| Crystal | Case | Method | Remark | ΔG of the reactant complex vs. separated reactants (25 °C) [kJ/mol] | Relative Gibbs free energy of the TS for Si–O formation, Si–H cleavage and H transfer at 25 °C (separated reactants = 0) [kJ/mol] | G<sub>rel</sub> of the product complex (25 °C, reference: infinitely separated reactants) [kJ/mol] |
|---|---|---|---|---|---|---|
| aqueous cleavage of the Si-H bond of Si-H on the dimer of a nine-atom cage cut from Si(100) and capped with H (a cluster model of silicon) by acid hydrolysis with H3O⁺ | reactants plus 3 explicit H2O, etchant conc. 1 M, direct non-adduct route | ωB97M-V/C-PCM//B3LYP-D4 | this method missed its lab check; probably too high, as the hydronium must stay beside the bond | 42.9 | 185.1 | 3.4 |